Calculated properties

Q: What does DFT (r2SCAN) give for ordered BeS₀.₅Se₀.₅ in P-4m2 (+0.8% uniaxial strain parallel to [110])?
A: The strain energy Es is 0.344 meV per atom and the σ_uniaxial (tensile > 0) is 0.932 GPa.

Q: What does PBEsol+U give for In₂MnSnS₄ in I-42m?
A: The maximum site-projected spin moment is 4.509 μ_B.